Compound, Space group, Functional, Remark, Result
Na2Pb3I8, #12, r2SCAN+rVV10, -, closest Na–I contact distance 3.10 angstrom; closest Pb–I contact distance 3.14 angstrom
UOBr, #166, r2SCAN+rVV10, -, volume-normalized absorption cross section of a small nanosphere in water (400–700 nm) 12 μm²/μm³; volume-normalized absorption cross section of a small nanosphere in water (700–1350 nm) 5.7 μm²/μm³
LiInVCl6, P-31c, r2SCAN+U, -, separation of the two highest valence bands in the VBM spin channel 0.00 eV
Rh6AuZn5, #71, DFT (r2SCAN), -, interband imaginary permittivity ε″ at 0.5 eV 128; interband imaginary permittivity ε″ at 0.75 eV 60; interband imaginary permittivity ε″ at 1 eV 28; interband imaginary permittivity ε″ at 1.25 eV 18; interband imaginary permittivity ε″ at 1.5 eV 15; interband imaginary permittivity ε″ at 2 eV 18
ZnPt2RhO6, #65, DFT (r2SCAN), -, elastic shear modulus 71.9 GPa; Young's modulus E 194 GPa; Poisson's ratio σ 0.35; mass per unit volume 9.79 g/cm3; modulus of hydrostatic compression 218 GPa; elastic anisotropy index Aᵁ 1.8
V5Ni4Pd, P4/mmm, DFT (r2SCAN), -, elastic shear modulus 86.4 GPa; Young's modulus E 226 GPa; Poisson's ratio σ 0.31; mass per unit volume 8.12 g/cm3; modulus of hydrostatic compression 197 GPa; elastic anisotropy index Aᵁ 2.0
La2MgGa4Al3, #115, DFT (r2SCAN), "metallic, and in good metals electrons carry most of the heat", ratio of bulk to shear moduli (K/G) 1.78; longitudinal sound velocity 4.86 km/s; transverse sound velocity 2.75 km/s; mean sound velocity vm 3.06 km/s; Debye temperature TD 330 K; minimum phonon thermal conductivity 0.76 W m-1 K-1
CuGaRhO4, #91, DFT (r2SCAN), -, magnetization 0.16 T; spin polarization P at the Fermi energy -100 %
Cs2(UO2)2(SO4)3, #113, r2SCAN shifted to the HSE06 gap, -, direct optical absorption onset E_onset at 1 μm⁻¹ 4.26 eV; computed absorption threshold measured from the band-gap energy 0.02 eV; direct optical absorption onset E_onset at 10 μm⁻¹ 4.42 eV; direct absorption coefficient at 589 nm 0.00 per μm; ideal PCE at 0.5 μm absorber thickness (direct transitions only) 0.0 %
ScCo2B2, #139, DFT (r2SCAN), -, L* 77; colour parameter a* 1; color parameter b* 1; C* 1
Cs2BaI4, C2/m, r2SCAN+rVV10, -, electron effective mass m* 0.65 mₑ
Na2Au2Zn, #71, DFT (r2SCAN), -, density of states at the Fermi level 0.29 per eV per atom